Computed values

Na2TeO4 (space group P2/c) by r2SCAN (remark: without LO-TO splitting) → top zone-centre optical mode 754 cm-1
La2ThO4I2 (space group I4/mmm) by HSE06 → calculated band gap 4.80 eV
tetragonal Al3Ir4Mg (space group P4/mmm, #123) by r2SCAN → crystallographic density D_x 13.25 g cm⁻³, cohesive energy 6.06 eV per atom, Fermi-level density of states 0.139 per eV per atom
orthorhombic AuLa (space group Pnma, #62) by r2SCAN → cell volume per atom 27.6 Å³/atom
monoclinic AlCoO8V2 (space group P2, #3) by HSE06 → calculated band gap 2.26 eV
rhombohedral InNaS2 (space group R-3m, #166) by HSE06+D3 → calculated lowest direct bandgap 3.13 eV, crystallographic density D_x 4.23 g cm⁻³, signed distance to the hull of all other phases (positive above) -86 meV atom⁻¹
hydrogen chloride phase III by r2SCAN → R(58.4 nm) from TDDFT 6.9 %, R(30.4 nm) from TDDFT 0.23 %, inverse absorption coefficient α⁻¹ at 58.4 nm from time-dependent density functional theory 12.9 nm, inverse absorption coefficient α⁻¹ at 30.4 nm from time-dependent density functional theory 332.1 nm, absorption length ratio L_abs(30.4 nm)/L_abs(58.4 nm) 25.8
rhombohedral phosphorus oxybromide (POBr3) (space group R3m, #160) by r2SCAN+rVV10 → ΔH_f -0.81 eV per atom; vs expt.: POBr3 (Pnma): formation enthalpy = -458.1 kJ/mol (298 K)